Hf₃NbO₈ (space group No. 121), -0.5% [001] uniaxial strain / MACE-MPA-0 (machine-learned potential) / energy relative to the unstrained cell: 0.246 meV/atom / uniaxial stress, positive in tension: -1.466 GPa
Mg₅ZnO₆ (space group No. 157), (10-10) in-plane biaxial strain of +1% / PET-MAD-S 1.6 (machine-learned potential) / energy relative to the unstrained cell: 1.280 meV/atom / mean in-plane stress, positive in tension: 1.761 GPa
indium metal (In) (space group No. 220), (001) in-plane biaxial strain of -2% / DFT-LDA (remark: doubtful) / energy relative to the unstrained cell: 3.694 meV/atom
ordered Si₀.₅Ge₀.₅ (space group No. 40), +1.6% uniaxial deformation along [100], cell otherwise fixed / DFT-LDA / energy relative to the unstrained cell: 2.818 meV/atom / uniaxial stress, positive in tension: 2.700 GPa
Ti3InN (space group Pm-3m), +2.25% uniaxial strain along [110] / DFT (PBE) / energy relative to the unstrained cell: 0.677 meV/atom / uniaxial stress, positive in tension: 1.585 GPa
Hf₃CN₂ (space group No. 182), (0001) in-plane biaxial strain of +2.4% / PET-MAD-S 1.6 (machine-learned potential) / energy relative to the unstrained cell: 21.79 meV/atom / mean in-plane stress, positive in tension: 11.75 GPa
Al8As7Sb (space group Pm), +2% biaxial strain in the (001) plane, other dimensions held / DFT (PBEsol) / energy relative to the unstrained cell: 8.882 meV/atom / mean in-plane stress, positive in tension: 2.941 GPa
zincblende aluminium arsenide (space group No. 216), -3% [111] uniaxial strain / MACE-MPA-0 (machine-learned potential) / energy relative to the unstrained cell: 8.111 meV/atom / uniaxial stress, positive in tension: -3.649 GPa
hcp titanium, (0001) in-plane biaxial strain of +1.6% / GFN1-xTB (tight binding) / energy relative to the unstrained cell: 8.710 meV/atom / mean in-plane stress, positive in tension: 3.901 GPa
Pd₃CoSe₂Te₂ (space group No. 156), (0001) in-plane biaxial strain of -1.2% / MACE-MPA-0 (machine-learned potential) / energy relative to the unstrained cell: 2.026 meV/atom / mean in-plane stress, positive in tension: -1.357 GPa
zinc silicon nitride (ZnSiN₂) (space group No. 160), +1.5% (0001) biaxial strain, out-of-plane dimension fixed / DFT (PBEsol) / energy relative to the unstrained cell: 5.915 meV/atom / mean in-plane stress, positive in tension: 6.503 GPa
Mn₂NiO₃ (space group No. 164), -1.6% [0001] uniaxial strain / rigid-ion Morse (force field) / energy relative to the unstrained cell: 1.799 meV/atom / uniaxial stress, positive in tension: -3.455 GPa
GaAl5Sb6 (space group Pm), +1.12% shear strain between [010] and [100] / DFT (PBEsol) / energy relative to the unstrained cell: 0.362 meV/atom / shear stress: 0.353 GPa
zincblende zinc monosulfide, +2.25% shear deformation between [001] and [110] / DFT (PBE) / energy relative to the unstrained cell: 1.482 meV/atom / shear stress: 1.035 GPa
Ba₂YGaS₅ (space group No. 36), (010) in-plane biaxial strain of -1% / MACE-MPA-0+D3(BJ) (machine-learned potential) / energy relative to the unstrained cell: 1.218 meV/atom / mean in-plane stress, positive in tension: -0.730 GPa
mullite-type Bi₂Al₄O₉, +4.5% shear deformation between [001] and [010] / DFT (PBEsol) / energy relative to the unstrained cell: 6.147 meV/atom / shear stress: 3.650 GPa
GeSi2O6 (space group C2), +2.4% uniaxial strain along [001] / rigid-ion Morse (force field) / energy relative to the unstrained cell: 1.753 meV/atom / uniaxial stress, positive in tension: 1.700 GPa
trigonal tellurium (space group No. 152), (10-10) in-plane biaxial strain of -1.5% / DFT (PBE) / energy relative to the unstrained cell: 2.271 meV/atom / mean in-plane stress, positive in tension: -0.690 GPa
ordered YTa₀.₅Nb₀.₅O₄ (space group No. 5), -2.4% [100] uniaxial strain / MACE-MPA-0 (machine-learned potential) / energy relative to the unstrained cell: 4.077 meV/atom / uniaxial stress, positive in tension: -4.419 GPa
Ag4CuInSn2 (space group Pm), -2% biaxial strain in the (010) plane / PET-OMat-S (machine-learned potential) / energy relative to the unstrained cell: 2.971 meV/atom / mean in-plane stress, positive in tension: -1.195 GPa
Sc3InAlN5 (space group Cm), +2.4% biaxial strain in the (100) plane / r2SCAN meta-GGA (remark: doubtful) / energy relative to the unstrained cell: 16.61 meV/atom
C49 TiSi2 (space group Cmcm), +1.5% biaxial strain in the (010) plane, other dimensions held / PET-MAD-S 1.6 (machine-learned potential) / energy relative to the unstrained cell: 6.932 meV/atom / mean in-plane stress, positive in tension: 5.129 GPa
cubic SrTiO3 (space group Pm-3m), +0.5% uniaxial strain along [001] / PBEsol+U / energy relative to the unstrained cell: 0.245 meV/atom / uniaxial stress, positive in tension: 1.541 GPa
Ruddlesden-Popper Sr₂ZrO₄ (space group No. 139), -0.5% [110] uniaxial strain / DFT (PBEsol) / energy relative to the unstrained cell: 0.207 meV/atom / uniaxial stress, positive in tension: -0.775 GPa
ordered Sc₀.₂₅In₀.₇₅N (space group No. 8), +2.4% (001) biaxial strain, out-of-plane dimension fixed / PET-OMat-S+D3(BJ) (machine-learned potential) / energy relative to the unstrained cell: 15.45 meV/atom / mean in-plane stress, positive in tension: 6.329 GPa
Sr2ZrTiO6 (space group Fm-3m), +2% biaxial strain in the (111) plane, other dimensions held / rigid-ion Morse (force field) / energy relative to the unstrained cell: 12.68 meV/atom / mean in-plane stress, positive in tension: 7.363 GPa
BaPbZr2O6 (space group Pmm2), +3% biaxial strain in the (001) plane / PW91 / energy relative to the unstrained cell: 21.75 meV/atom / mean in-plane stress, positive in tension: 7.406 GPa
NiFe (space group No. 59), (001) in-plane biaxial strain of +2% / PET-OMat-S (machine-learned potential) / energy relative to the unstrained cell: 8.348 meV/atom / mean in-plane stress, positive in tension: 5.820 GPa
MoSSe, two-dimensional (2D) nanosheet, isotropic in-plane strain of -1% / Stillinger-Weber (force field) / energy relative to the unstrained cell: 2.489 meV/atom / mean in-plane stress, positive in tension: -1.360 N/m
ordered BaZr₀.₅Ti₀.₅O₃ (space group No. 25), (001) in-plane biaxial strain of -1.5% / rigid-ion Morse (force field) (remark: doubtful) / energy relative to the unstrained cell: 7.108 meV/atom / mean in-plane stress, positive in tension: -5.675 GPa
Hf₂N₂O (space group No. 15), (001) in-plane biaxial strain of -2% / r2SCAN meta-GGA / energy relative to the unstrained cell: 16.67 meV/atom / mean in-plane stress, positive in tension: -10.65 GPa
MgAgCu (space group No. 74), +1% [010] uniaxial strain / EAM (force field) / energy relative to the unstrained cell: 0.395 meV/atom / uniaxial stress, positive in tension: 0.723 GPa